{"compound": "CoFe", "space_group": "Pm-3m", "system": "in shear on (112) along [-1-11], other stresses relaxed", "method": "RPBE", "Cauchy shear stress τ under 18.7% shear deformation [GPa]": 7.43, "Cauchy shear stress τ under 21% shear deformation [GPa]": 7.28, "Cauchy shear stress τ under 24.5% shear deformation [GPa]": 6.46}
{"compound": "the reaction Si2Cl6* → SiCl2SiCl3* + Cl* on Ni/Si-terminated NiSi(111) precovered with 1.3 iPr-amd per nm²", "system": "1.54 nm² cell, iPr-amd: N,N'-diisopropylacetamidinate", "method": "rev-vdW-DF2", "remark": "this method missed its lab check on clean surfaces' barriers", "E_a from the adsorbed reactant [eV]": 0.51, "transition-state energy referenced to the vapor-phase reactant [eV]": -0.11}
{"compound": "hydroxylated α-cristobalite SiO2(101) (single silanols, 4.9 OH/nm²)", "system": "reaction O-SiCl3* + N2H4 → O-SiCl2(NHNH2)* + HCl (co-reactant's ligand exchange; following O-H* + SiCl4 → O-SiCl3* + HCl; the grafted Si is bonded to one O of the surface), 1.63 nm² cell", "method": "rev-vdW-DF2//r2SCAN+rVV10", "remark": "not checked against measurements", "reactant adsorption energy (negative if bound) [eV]": -0.97, "reaction energy from separated reactants to separated products [eV]": 0.02, "reaction energy from separated reactants to separated products at the most favorable site found [eV]": -0.18, "reaction energy ΔE_r before product desorption, referenced to the separated reactants [eV]": -0.43, "desorption energy of the gas-phase product [eV]": 0.44}
{"compound": "a single Pd adatom on Ta(100)", "method": "PBEsol", "remark": "the same calculation in r2SCAN+rVV10 missed its lab check on metal adatoms", "adsorption energy relative to the free atom (negative = bound) [eV]": -5.695}
{"compound": "amorphous ternary oxide containing indium and gallium in a mole ratio of 1 to 5", "system": "In atom (neighbours O at 2.11, 2.14, 2.16, 2.24, 2.34 and 2.36 Å; nearest metal Ga at 3.14 Å; 3.28 Å from the defect) at interstitial H (charge +1; as a hydroxyl; nearest metals Ga at 2.3 Å, Ga at 2.5 Å, In at 2.8 Å, Ga at 2.8 Å and In at 3.3 Å)", "method": "r2SCAN ΔSCF", "remark": "not checked against measurements; a learned potential made the glass; includes a lasting rearrangement of the glass; without the cell's charged background, about 0.2 eV higher per unit of positive charge", "core-electron binding energy shift ΔCEBE of In 3d from the In mean in the defect-free film [eV]": 0.20}
{"compound": "titanium aluminum carbide (Ti2AlC)", "space_group": "P63/mmc", "system": "nitrogen trapped by the aluminum vacancy, N next to 2 Al and 2 Ti, including the vacancy's formation, N taken from NH3 with release of H2, removed Al referred to the pure element", "method": "r²SCAN", "remark": "not checked against measurements", "solution energy E_sol excluding zero-point energy [eV]": 2.46, "solution energy E_sol including zero-point energy [eV]": 2.02}
{"compound": "H3O⁺-assisted cleavage of the Si–N bond of SiF3-NHSiF3 (a Si3N4 model cluster) by HF in water", "system": "3 further explicit waters, etchant at 1 mol/L, its parts already together, associative path", "method": "B3LYP-D4/C-PCM", "remark": "this method missed its lab check; rough, as its top isn't a saddle; ωB97M-V's Si-N barriers are far below those from measured etch rates", "Gibbs free energy rise ΔG (25 °C, between the two barrier-defining points of ωB97M-V) [kJ/mol]": 21.4}
{"compound": "α-Ga2O3 (R-3c) with a 6.25% Al fraction on the Ga sublattice (2.6×10²¹ cm⁻³)", "system": "periodic array of neutral dopants, at the undoped r2SCAN lattice, no spin-orbit coupling", "method": "r²SCAN", "remark": "not checked against measurements", "doped-to-undoped conduction band velocity ratio at the filling level for one electron per dopant, corrected for supercell band folding": 0.99, "fraction of spectral weight remaining in the unfolded conduction band at the one-electron-per-dopant filling level [%]": 98, "Al character of the conduction band at the Fermi level corresponding to one electron per dopant [%]": 0.7, "replaced-atom character of the undoped conduction band at the energy corresponding to a filling of one electron per dopant [%]": 3.2}
{"compound": "monoclinic Ga2O3", "system": "gallium-site strontium (Sr_Ga), on the Ga site with 6 O neighbours at a mean 2.00 Å, net spin 1 μB at charge 0 and 0 μB at charge -1", "method": "r²SCAN", "remark": "the same atoms are lower as another defect; this method missed its lab check", "charge-state transition level (-/0) referenced to the VBM [eV]": 0.27, "charge-state transition level (-/0) under the CBM [eV]": 2.75}
{"compound": "ordered GeSe0.75S0.25", "space_group": "P-1", "system": "potassium interstitial (K_i), an ordered alloy", "method": "r2SCAN+rVV10", "remark": "this charge state isn't settled", "nearest-neighbour distance d_NN of K (neighbour: S), charge +1 [Å]": 2.68}
{"compound": "Ge(001)-2×1 surface without adsorbates", "system": "band of the Ge-H stretch of GeH bonded to three Ge (one mode per cell) at the reacting site after the step SiH2Cl2(g) → SiHCl2* + H* (at the two atoms of one dimer (bare Ge and bare Ge)), 2.6 nm² cell", "method": "r2SCAN+rVV10", "remark": "the product may have lower forms", "band position (harmonic approximation) [cm⁻¹]": 2049, "ν_anh (Morse estimate) [cm⁻¹]": 1968, "vibrational wavenumber in the harmonic approximation with hydrogen exchanged for deuterium [cm⁻¹]": 1459}
{"compound": "aqueous oxidation of the Si-P bond of SiH2(OH)-PH2 (a cluster model of phosphorus-doped silicon) by peracetic acid", "system": "3 further explicit waters, etchant at 1 mol/L, a second alternative to the lowest path found, multistep oxidation", "method": "r2SCAN-D4/SMD//B3LYP-D4", "remark": "this method missed its lab check", "effective activation Gibbs energy at 25 °C (maximum rise above the lowest preceding minimum, reactants included) [kJ/mol]": 66.2}
{"compound": "cubic CdS", "space_group": "F-43m", "system": "iron interstitial (Fe_i)", "method": "DD-RSH-CAM", "remark": "a lower state may be missing; a charge may not be stable; this method missed its lab check on levels", "spectral width of the emission at T = 300 K (e⁻ capture, initial q = +3) [eV]": 0.42}
{"compound": "bare GaAs(110) following hydrogen adsorption, 5.9 × 10¹⁴ cm⁻² H added", "system": "reaction H(g) → H(surface), 1.35 nm² cell", "method": "rev-vdW-DF2//r2SCAN+rVV10", "remark": "r2SCAN+rVV10 missed its lab check on metals", "cumulative average reaction energy up to this coverage, starting from zero [eV]": -2.48}
{"compound": "amorphous ternary oxide containing indium and zinc in a mole ratio of 1 to 3", "system": "Zn atom (bonded to 3 O; to 4 O without the defect; 2.85 Å from the defect) at an O vacancy holding one H (charge +1; as H on metal; the missing O was bonded to 1 In and 3 Zn; nearest metals Zn at 2.0 Å, Zn at 2.1 Å, In at 2.4 Å, Zn at 2.8 Å and Zn at 3.4 Å)", "method": "HSE06 on r2SCAN geometries", "remark": "such values missed their lab check; a learned potential made the glass", "⁶⁷Zn quadrupole coupling constant (C_Q) [MHz]": 53.4}
{"compound": "amorphous indium gallium zinc oxide with an atomic ratio of In:Ga:Zn = 2:3:1", "system": "In atom (with a share of the trapped electrons; neighbours O at 2.14, 2.19 and 2.23 Å; nearest metal Ga at 2.99 Å; 1.63 Å from the defect) at an O vacancy (charge 0; the missing O was bonded to 1 In and 2 Ga; nearest metals In at 1.6 Å, Ga at 1.8 Å, Ga at 2.1 Å, In at 2.9 Å and In at 3.6 Å)", "method": "LAK on r2SCAN geometries", "remark": "such values missed their lab check, which had only other elements; a learned potential made the glass; the sign means little, as η is near 1", "C_Q (e²qQ/h) of ¹¹⁵In [MHz]": -197, "quadrupolar asymmetry parameter η_Q": 0.91}
{"compound": "HfN/ZnO/HfN stack in short circuit ((0001)-oriented wurtzite film, N-terminated (111) electrodes)", "system": "8 cation planes thick, rock-salt HfN strained to fit the film, abrupt single-domain model", "method": "PBEsol on r2SCAN+rVV10 geometries", "remark": "the same calculation in HSE06 missed its lab check; an electrode reconstructed; sensitive to the k-mesh; carriers spilled into the film in r2SCAN+rVV10, so barriers and fields reflect a pinned band edge, not the interface", "electron barrier height for polarization directed away from the interface [eV]": -1.31, "Schottky barrier for electrons Φ_Bn (P toward the contact) [eV]": -0.47, "Schottky barrier for holes Φ_Bp (P away from the contact) [eV]": 2.01, "hole barrier height for polarization directed toward the interface [eV]": 1.18}
{"compound": "zinc indium gallium oxide (ZnInGaO4)", "space_group": "R3m", "system": "vacant O lattice site, ordered model, (1 Ga + 3 In)-coordinated O site, neutral, 1e20 defects/cm³", "method": "r2SCAN + T-matrix and Boltzmann transport", "remark": "this method missed its lab check; the real, disordered material conducts heat much less well; a lower structure may have been missed; this charge state may not be the stable one", "average phonon-defect scattering rate at 0.5 THz [ns⁻¹]": 0.093, "average phonon-defect scattering rate at 1 THz [ns⁻¹]": 1.7, "average phonon-defect scattering rate at 1.5 THz [ns⁻¹]": 12}
{"compound": "amorphous Ga-Zn oxide (Ga:Zn = 1:5)", "system": "Zn atom (bonded to 4 O; 3.12 Å from the defect) at an O vacancy holding one H (charge +1; as H on metal; the missing O was bonded to 1 Ga and 2 Zn; nearest metals Zn at 1.7 Å, Zn at 1.9 Å, Ga at 2.4 Å, Zn at 2.8 Å and Zn at 2.8 Å)", "method": "r²SCAN", "remark": "not checked against measurements; a learned potential made the glass; without the cell's charged background, about 0.2 eV higher per unit of positive charge; with the core hole its sign may differ", "Zn 1s binding energy shift without final-state effects, relative to the Zn average in the defect-free film [eV]": -0.01, "Zn 1s binding energy shift in the initial-state approximation, relative to the same atom without the defect [eV]": -0.04}
{"compound": "zinc oxide (ZnO)", "space_group": "P63mc", "system": "Na interstitial at the c-type screw TD, Burgers vector [0001], line along [0001], lowest core structure found, one defect per 10.4 Å of line", "method": "HSE06 on r2SCAN geometries", "remark": "not checked against measurements", "stable q (core site, E_F − E_V = E_g/2) [e]": 1, "equilibrium charge state q in the bulk for E_F = E_VBM + E_g/2 [e]": 1}
{"compound": "added Ir atom in a-CaMgSi2O6", "system": "charge +1, Fermi level at mid-gap, mean over cells' lowest sites", "method": "HSE06 on r2SCAN geometries", "remark": "not checked against measurements; a learned potential made the glass", "solution energy relative to an isolated Ir atom [eV]": -3.08}
{"compound": "tantalum nitride (TaN)", "space_group": "P-6m2", "system": "tantalum-site chromium (Cr_Ta)", "method": "r²SCAN", "remark": "not checked against measurements", "heat of solution of chromium (references: bulk Cr and bulk Ta) [eV]": 2.08}
{"compound": "Al7BN8", "space_group": "Cm", "system": "nitrogen-site phosphorus (P_N), an ordered alloy, on the 2a site with 1 B + 3 Al neighbours at a mean 1.83 Å", "method": "HSE06", "remark": "this charge state isn't settled", "nearest-neighbour distance d_NN of P (neighbour: N), charge +6 [Å]": 1.72, "distance of the P atom from the lattice site, charge +6 [Å]": 1.78, "nearest-neighbour distance d_NN of P (neighbour: N), charge +4 [Å]": 1.76, "distance of the P atom from the lattice site, charge +4 [Å]": 1.35, "nearest-neighbour distance d_NN of P (neighbour: N), charge +2 [Å]": 1.85, "distance of the P atom from the lattice site, charge +2 [Å]": 0.28}
{"compound": "aluminum nitride (AlN)", "system": "aluminum-site magnesium adjacent to a hydrogen interstitial (Mg_Al–H_i), net spin 1 μB at charge -1 and 0 μB at charge -2", "method": "HISS", "remark": "one charge is never the lowest (negative U); the pair isn't bound at some charges; such values missed their lab check", "vertical emission energy for radiative electron capture at charge state -1 [eV]": 1.63, "optical ionization energy (vertical) for electron detrapping from charge -2 [eV]": 4.72, "E_em for hole capture at q = -2 (vertical, if radiative) [eV]": 1.90, "Franck-Condon photoionization energy for hole release from charge -1 [eV]": 4.99}